Computed values

We ran RPBE on r²SCAN geometries on the recoil ejection of Si from the surface of Si0.5Ge0.5(100)-(2 × 1) with singly H-capped dimer atoms and 6.5 × 10¹⁴ cm⁻² of H replaced by F (kick along the outward normal to the Si atom and not to its ligands, which has 3 Si-F and 1 Si-Ge bonds to the surface or its ligands and lies 0.98 Å below the highest atom, 1.22 nm² cell at 0 K) (remark: not checked against measurements) and found that its unrelaxed removal energy of neutral Si (all atoms fixed) is 16.21 eV. When the recoil ejection of SiF from the surface of clean Si(100)-p(2×2) buckled-dimer surface after addition of 1.7 HF per nm² (entire SiF fragment knocked perpendicularly away from the surface, initially held by 3 Si–Si bonds with its Si atom 1.50 Å lower than the highest atom, lateral cell area 1.18 nm², 0 K) is calculated with PBEsol on r²SCAN geometries (remark: the same calculation in r2SCAN missed its lab check on differences between elements' cohesive energies), the unrelaxed removal energy of neutral SiF (all atoms fixed) is 6.22 eV. We ran PBEsol on r²SCAN geometries on the recoil ejection of HfF from the surface of rearranged form of amorphous HfO2 with F, then modified (O replaced by 2 F: 3.3 per nm²) (collective outward-normal kick to HfF, 1 Hf-O and 5 Hf-F surface bonds, Hf 2.21 Å below the highest atom, 1.19 nm² cell, 0 K) (remark: not checked against measurements; a learned potential made the glass) and found that its unrelaxed removal energy of neutral HfF (all atoms fixed) is 20.93 eV. We ran RPBE on r²SCAN geometries on the recoil ejection of ZrF from the surface of m-ZrO2(-111) surface, modified from bare by replacing O with 2 F (10.5 nm⁻²) (outward-normal kick to the whole ZrF group incl. shared ligands, 3 Zr-O, 4 Zr-F and 1 F-Zr bonds to the surface, Zr 4.33 Å below the highest atom, 1.33 nm² cell, 0 K) (remark: not checked against measurements) and found that its unrelaxed removal energy of neutral ZrF (all atoms fixed) is 18.72 eV.